Computed values

According to LDA, ordered Ga₀.₆Al₀.₄P₀.₆Sb₀.₄(112̄0) in #160 (6.1 Å film) has an electron affinity of 5.03 eV.

At the LDA level, AlAs₂B₂P(100) in #44 (3.5 Å film) shows an electron affinity of 4.18 eV.

At the r2SCAN level, inverse perovskite Ba₃GeO(001) in #62 (11.2 Å film) shows an electron affinity of 1.56 eV.

At the r2SCAN level, tetragonal CoO₆Sr₂W(100) (11.0 Å film) (remark: not the ground state) shows an electron affinity of 4.18 eV.